Simulation summary

Q: What does r²SCAN give for keutschite (AgCu2AsS4)?
A: The mean time between polar phonon emissions by a hot electron is 110.7 fs, the hot-electron cooling rate −dE/dt from polar LO-phonon emission is 0.224 eV/ps, the eff. mass of a hot conduction-band electron is 0.189 m_e, the hot-hole polar optical phonon emission time is 51.4 fs, the energy relaxation rate of a hot hole from polar optical phonon (POP) scattering is 0.484 eV/ps and the effective mass of hot holes is 0.762 m_e.